First-principles data

Q: What does LDA give for Bi3SbS3Te3 [R3m] (+2% [1-100] uniaxial strain)?
A: The ΔE vs. the undeformed cell is 2.119 meV/atom and the uniaxial stress (tension positive) is 1.212 GPa.

Q: What does MACE-MPA-0 (machine-learned potential) give for MgZnO2 [Pmn21] (-3% [010] uniaxial strain)?
A: The lowest Γ-point phonon frequency excluding acoustic modes (imaginary reported as negative) is 106.6 1/cm.

Task: estimate the PBE result for L12 NiPt3.
Answer: volume per atom 14.6 Å^3/atom

Task: estimate the PBEsol result for NiAgSe2S2 [P2/m].
Answer: DOS within ~0.2 eV of E_F 0.533 states/eV per atom

Experiment gives CoPt (P4/mmm) a formation enthalpy of -26.8 kJ/mol (ordered).
Q: What does PBE give for CoPt [Pm-3m]?
A: The formation energy per atom is 0.10 eV per atom.

Task: estimate the PBEsol result for Mg6O5S [P2/m] (-0.75% uniaxial strain along [010]).
Answer: lattice parameter along the a axis 5.433 Å, b-axis length 3.081 Å, unit cell dimension c 7.623 Å, ρ_calc 3.357 g/cm^3, mean NN distance 2.127 Å and distance from magnesium to the closest atom in its first coordination shell 2.073 Å

Q: What does PET-OMAD-S (machine-learned potential) give for TaP [P-6m2]?
A: The volume per atom is 15.5 Å^3/atom.

Task: estimate the PBE result for Sr2TiPbO6 [P4/mmm] (remark: doubtful: the gap is so narrow that the bands may be inverted).
Answer: harmonic average of the effective mass of holes over crystal directions 0.551 mₑ

Task: estimate the HSEsol result for ReLi2Cl6 [R-3] (remark: not the ground state).
Answer: maximum atom-resolved spin moment 1.866 Bohr magnetons

Q: What does PET-MAD-S 1.6 (machine-learned potential) give for In2GaAs3 [P3m1]?
A: The volume per atom is 26.6 Å^3/atom.

As measured, La2O3 (C-form, Ia-3) has an optical gap of 5.6 eV (film, onset of strong absorption, UV absorption edge).
Q: What does GW (G0W0 from PBE) give for hexagonal La2O3?
A: The theoretical minimum direct energy gap is 5.318 eV.

Q: What does PET-OMat-S (machine-learned potential) give for HfTi3O8 [Cm]?
A: The volume per atom is 12.9 Å^3/atom.

Q: What does rVV10 give for Si2CGe [Cm] (under biaxial strain of -1% in the (001) plane) (remark: doubtful)?
A: The ΔE vs. the undeformed cell is 0.547 meV/atom.

Task: estimate the PBEsol result for ScInO3 [R-3] (under biaxial strain of +1% in the (0001) plane).
Answer: lattice parameter along the a axis 5.511 Å, unit cell dimension c 15.08 Å, ρ_calc 5.220 g/cm^3, mean NN distance 2.081 Å, distance from indium to the closest atom in its first coordination shell 2.187 Å and longest In bond length in the first coordination shell 2.199 Å

As measured, LiF (rock salt, Fm-3m) at ambient pressure has a band gap of 13.7 eV (mostly low-temperature values).
Task: estimate the HSE06@PBE result for LiF (at a pressure of 10 GPa).
Answer: theoretical minimum direct energy gap 12.71 eV

Task: estimate the HSE06 result for ScIn2GaN4 [P3m1] (+1.2% biaxial strain in the (0001) plane).
Answer: theoretical minimum direct energy gap 1.785 eV

Task: estimate the HSE06@PBE result for WN2 [Fd-3m] (+4.5% [001] uniaxial strain).
Answer: theoretical minimum direct energy gap 1.481 eV

Q: What does PBE give for Mn2ZrTiO6 [R3] (under biaxial strain of -1.5% in the (0001) plane)?
A: The magnetization M is 0.00 μB/atom.

Task: estimate the rev-vdW-DF2 result for CrNbS2Se2 [P2/m] (+2.4% uniaxial strain along [010]).
Answer: longest Se bond length in the first coordination shell 2.606 Å and strain averaged over the two transverse directions -0.537 %

Task: estimate the PBEsol result for Cs2LiBiBr6 [Fm-3m].
Answer: electron band mass 0.48 mₑ

Q: What does LDA give for a two-dimensional structure of ZrSSe?
A: The E_vac − E_CBM is 5.44 eV.

Q: What does PBE give for a sheet of ReTe2?
A: The work function is 3.86 eV.

Task: estimate the PBEsol result for AuCd [P63/mmc].
Answer: lowest Γ-point phonon frequency excluding acoustic modes (imaginary reported as negative) 83.14 1/cm

Task: estimate the r2SCAN result for KFeSiO4 [Pna21].
Answer: maximum atom-resolved spin moment 4.060 Bohr magnetons